Simulation summary

Compound, System, Functional, Remark, Result
decomposition of adsorbed cyclo[C(CH₃)CH(SiI₂)CHCHCH] into the adsorbates cyclo[C(CH₃)CH(SiI)CHCHCH] and I on ScSi(010) terminated by Sc and Si (unit cell with c < a < b), -, rev-vdW-DF2, this method missed its lab check, activation barrier from the adsorbed reactant 0.15 eV
single Cu adatom on a 1-ML pseudomorphic Co overlayer on Rh(111), -, transition-state theory on RPBE with PBEsol's prefactor, "not checked against measurements; the added element's arrangement is assumed; the prefactor is assumed, and may be tenfold off", rate per path of exchange with a surface atom (25 °C) 0.42 s⁻¹; rate per path of exchange with a surface atom (100 °C) 160 s⁻¹; rate per path of exchange with a surface atom (250 °C) 130000 s⁻¹; rate per path of exchange with a surface atom (400 °C) 5.5e+06 s⁻¹
bare Ir(111), "band of the skeletal bend at C bonded to Co, Ir and O (mixed with the Ir-C stretch of C bonded to Co, Ir and O; skeletal bend at Co bonded to six C and three Ir; the highest in wavenumber of 3 such; one mode per cell) at the reacting site after the step CoCp(CO)2 → Co(C5H5)(CO)* + CO*, 1.0 nm² cell", rev-vdW-DF2, not checked against measurements; the product may have lower forms, "infrared intensity (per cell, field normal to the surface) 8.4 km/mol"
gas-phase dissociative electron attachment e⁻ + Hf(NHtBu)(OMe)3 → Hf(NHtBu)(OMe)2⁻ + OCH3, -, r2SCAN-D4//ωB97X-D3(BJ), not checked against measurements, thermochemical threshold energy at 0 K 4.71 eV
SiO₂-covered 4H-SiC(11-20), Si atom (bonded to 3 C at 1.87 to 1.93 Å and 1 Si at 2.44 Å; 2.1 Å from the defect's centre; 0.7 Å into the 4H-SiC from the interface) at an O vacancy with added H (charge +1; 0.7 Å into the amorphous SiO2 from the interface) in a stack, HSE06 ΔSCF, atoms' shifts narrowly missed their lab check; one small model of the interface; the passivant doesn't stay bonded at the defect; the frozen core made Si's shifts 12% too large in test molecules, core-level Si 2p binding-energy shift (relative to the mean line inside the 4H-SiC without the defect) 0.70 eV
3C-SiC, "C_Si–Hᵢ center, 3C polytype, charge 0, C3v symmetry, local vibrational mode: the 3rd highest of 5, mostly of atoms other than the defect's H and C, degenerate, in a phonon gap", HSE06 at r2SCAN's lattice, "its lab check passed, but had no case like this", harmonic wavenumber 729 cm-1
reaction Al(CH3CH(CH2)CH3)3Cl* + ZrCp2Cl* → Zr(CH3CH(CH2)CH3)Cp2Cl* + Al(CH3CH(CH2)CH3)2Cl* on Al-terminated D023-ZrAl3(110), -, harmonic transition-state theory on RPBE//rev-vdW-DF2, "a much lower path may exist; only an estimate, as no saddle converged", "log10 of the forward rate constant in s⁻¹ (200 °C, per site at unit coverages) -6.4; log10 of the forward rate constant in s⁻¹ (300 °C, per site at unit coverages) -3.1; log10 of the forward rate constant in s⁻¹ (400 °C, per site at unit coverages) -0.7; log10 of the backward rate constant in s⁻¹ (300 °C, per site at unit coverages) -0.6"
Ta(CH₃)₃Cl₂* on Si-terminated TaSi₂(10-12) precovered by CH₃* at 6.5 nm⁻², 1.53 nm² cell, rev-vdW-DF2, the surface itself rearranges, net Bader charge on the adsorbate -0.07 e; work function change on adsorption 0.04 eV; highest harmonic wavenumber of the adsorbate 3028 cm-1